Computed values

r²SCAN+rVV10 predicts that C₁₅H₁₄ClN₅O₄ [C2/c, no. 15] has a ⟨V_Bader⟩(C) of 9.7 Å3, a ⟨V_Bader⟩(H) of 5.6 Å3, a ⟨V_Bader⟩(O) of 17.3 Å3, a ⟨V_Bader⟩(N) of 13.2 Å3 and a ⟨V_Bader⟩(Cl) of 5.5 Å3. r²SCAN predicts that Ca1 Co4 La1 Si2 [P6̄m2, no. 187] has a ⟨V_Bader⟩(Ca) of 15.6 Å3, a ⟨V_Bader⟩(La) of 24.6 Å3, a ⟨V_Bader⟩(Co) of 16.4 Å3 and a ⟨V_Bader⟩(Si) of 20.4 Å3. r²SCAN gives Co4 Sc5 Si10 [P4/mbm, no. 127] a ⟨V_Bader⟩(Sc) of 10.6 Å3, a ⟨V_Bader⟩(Co) of 14.8 Å3 and a ⟨V_Bader⟩(Si) of 16.7 Å3. r²SCAN gives Al3 Cu2 Hf1 Ir1 Zr2 [Amm2, no. 38] a ⟨V_Bader⟩(Hf) of 15.0 Å3, a ⟨V_Bader⟩(Zr) of 14.8 Å3, a ⟨V_Bader⟩(Ir) of 33.2 Å3, a ⟨V_Bader⟩(Cu) of 22.9 Å3 and a ⟨V_Bader⟩(Al) of 9.0 Å3. r²SCAN gives Mg5TiPd6 [Cmmm] a ⟨V_Bader⟩(Mg) of 5.5 Å3, a ⟨V_Bader⟩(Ti) of 10.1 Å3 and a ⟨V_Bader⟩(Pd) of 25.2 Å3. r²SCAN predicts that Ga5 Rh1 Sc1 [P4/mmm, no. 123] has a ⟨V_Bader⟩(Sc) of 11.2 Å3, a ⟨V_Bader⟩(Rh) of 19.3 Å3 and a ⟨V_Bader⟩(Ga) of 17.4 Å3. r²SCAN+U gives beta-BaV₂(P₂O₇)₂ a ⟨V_Bader⟩(Ba) of 25.5 Å3, a ⟨V_Bader⟩(V) of 7.9 Å3, a ⟨V_Bader⟩(P) of 2.8 Å3 and a ⟨V_Bader⟩(O) of 15.4 Å3. r²SCAN gives As4 Ni3 Pd1 Ti1 Zr2 [Pm, no. 6] a ⟨V_Bader⟩(Zr) of 13.7 Å3, a ⟨V_Bader⟩(Ti) of 10.7 Å3, a ⟨V_Bader⟩(Ni) of 13.1 Å3, a ⟨V_Bader⟩(Pd) of 17.2 Å3 and a ⟨V_Bader⟩(As) of 20.7 Å3. r²SCAN+rVV10 gives Al2 Ca1 Se4 [P4/nbm, no. 125] a ⟨V_Bader⟩(Ca) of 15.0 Å3, a ⟨V_Bader⟩(Al) of 5.9 Å3 and a ⟨V_Bader⟩(Se) of 36.4 Å3. r²SCAN gives Fe1 In8 La2 [P4/mmm, no. 123] a ⟨V_Bader⟩(La) of 23.5 Å3, a ⟨V_Bader⟩(Fe) of 16.2 Å3 and a ⟨V_Bader⟩(In) of 27.0 Å3. r²SCAN gives alpha-BaTi(PO₄)₂ a ⟨V_Bader⟩(Ba) of 25.1 Å3, a ⟨V_Bader⟩(Ti) of 6.7 Å3, a ⟨V_Bader⟩(P) of 2.8 Å3 and a ⟨V_Bader⟩(O) of 15.8 Å3. r²SCAN gives Pt1 Rh4 Y5 [P4/mmm, no. 123] a ⟨V_Bader⟩(Y) of 14.5 Å3, a ⟨V_Bader⟩(Rh) of 25.6 Å3 and a ⟨V_Bader⟩(Pt) of 27.1 Å3.